DFT results

compound  space group  theory  remark  mixing energy relative to Ga₃P₂Sb and Ga₃N₂Sb in the Cm structure [meV per atom]
Ga₃PNSb  Cm  SevenNet-0 (machine-learned potential)  doubtful: the cell and its end members may not have kept one structure  111.3